Computed values

DFT-r2SCAN run on ordered Ba0.5Ca0.5Ga2O4 (Imm2) finished: total magnetic moment per atom = 0.0 μ_B/atom
DFT-r2SCAN run on β-PtO2 (Pnnm) finished: total magnetic moment per atom = 0.0 μ_B/atom